PBEsol+D3(BJ) gives Cu4Cd2SiGeS8 in Pm, No. 6 a m_e* of 0.14 m0. PBEsol predicts that AgCd2GaTe4 in Pmn2_1, No. 31 (remark: without LO-TO splitting) has an ω_max(Γ) of 201 cm^-1. PBEsol gives Ba2SrMg2Sb4 in C2/m, No. 12 a lowest optical-branch frequency at the BZ center (negative for an imaginary mode) of 61.63 cm^-1. r2SCAN gives LaZr2Ir2 in I4/mmm (at 1 GPa) a lowest optical-branch frequency at the BZ center (negative for an imaginary mode) of 74.86 cm^-1. PBEsol predicts that Sr2InO3F in P4/nmm has a volume per atom of 15.6 Å^3/atom. PBEsol gives CsRb2BiF6 in R3, No. 146 a m_e* of 1.40 m0. LAK predicts that Au7Sn in Fm-3m, No. 225 (on the lattice of Pt7Sn) has an electronic density of states near the Fermi level (within about 0.2 eV) of 0.262 states/eV per atom. PET-OMat-S (machine-learned potential) predicts that La2TaNb3Ru4 in C222, No. 21 (remark: without LO-TO splitting) has an ω_max(Γ) of 251 cm^-1. r2SCAN+SOC predicts that CeScSi in I4/mmm (-2% biaxial strain in the (001) plane) has a total magnetic moment per atom of 0.67 μB per atom. SOGGA gives SrRuIrGa2 in I-4m2, No. 119 an electronic density of states near the Fermi level (within about 0.2 eV) of 0.638 states/eV per atom. HSE06 predicts that Ba2ScTaO6 in P4/mmm, No. 123 has a volume per atom of 14.0 Å^3/atom. PET-OMat-S (machine-learned potential) gives Co2CuAl in I4/mmm, No. 139 an elastic tensor component C44 of 111.6 GPa, a VRH Poisson's ratio of 0.325, a v_L (polycrystal) of 5.696 km/s, a polycrystalline transverse sound velocity of 2.902 km/s and a Debye temperature (elastic) of 427.4 K. HSE06 predicts that BaAg4As2 in R-3m has a lowest optical-branch frequency at the BZ center (negative for an imaginary mode) of 38.13 cm^-1. rVV10 predicts that CBrN in Pmmn, No. 59 (at 8 GPa) has a lowest optical-branch frequency at the BZ center (negative for an imaginary mode) of 94.11 cm^-1. PBEsol gives CdSiBi2 in I-42d (+1% uniaxial strain along [100]) a lowest optical-branch frequency at the BZ center (negative for an imaginary mode) of 11.35 cm^-1. r2SCAN predicts that WHfMo2S8 in P-6m2, No. 187 has an electronic density of states near the Fermi level (within about 0.4 eV) of 0.102 states/eV per atom. BEEF-vdW predicts that Ag4Zn2SnGeS8 in P1, No. 1 has a formation energy per atom of -0.44 eV/atom. PBEsol predicts that BaLaPt2Zn2 in P-3m1, No. 164 has a D_calc of 9.424 g/cm³, a mean nearest-neighbour (NN) spacing of 2.796 Å, a unit-cell parameter a of 4.439 Å, a unit cell dimension c of 8.232 Å and a ⟨d_NN⟩ (Ba site, 12-fold coordination) of 3.459 Å. N12 predicts that LiCd2AlSe4 in I-42m has an elastic tensor component C13 of 36.95 GPa, an elastic tensor component C33 of 55.24 GPa, an elastic tensor component C44 of 25.74 GPa, a VRH Poisson's ratio of 0.321, a v_L (polycrystal) of 3.775 km/s and a polycrystalline transverse sound velocity of 1.940 km/s. LDA predicts that MgCdZn2O4 in I-4m2, No. 119 has a volume per atom of 10.2 Å^3/atom. PBEsol predicts that GaAl6P4As3 in R3m, No. 160 has a unit-cell parameter a of 3.926 Å, a unit cell dimension c of 67.34 Å, a D_calc of 3.216 g/cm³, a mean nearest-neighbour (NN) spacing of 2.388 Å, a shortest Al nearest-neighbour distance of 2.366 Å and a longest Al–neighbour distance in the first coordination sphere of 2.454 Å. PBEsol predicts that NiIn2 in Fm-3m has an electronic density of states near the Fermi level (within about 0.2 eV) of 0.446 states/eV per atom, a mean magnitude of the group velocity on the Fermi surface of 9.667 10⁵ m/s, a G_Hill of 39.42 GPa, a VRH-averaged elastic modulus E of 103.7 GPa, an elastic tensor component C11 of 153.0 GPa and an elastic tensor component C12 of 63.44 GPa. DD-RSH-CAM predicts that silver tungsten sulfide in I-42m, No. 121 (+3% uniaxial strain along [100], other dimensions held) has a calculated minimum direct band gap of 3.040 eV. HSE06 predicts that VS in Pnma (+1% biaxial strain in the (001) plane) has an electronic density of states near the Fermi level (within about 0.2 eV) of 0.358 states/eV per atom, a strain energy per atom of 2.204 meV/atom and a half-trace of the in-plane stress tensor (compression negative) of 2.674 GPa.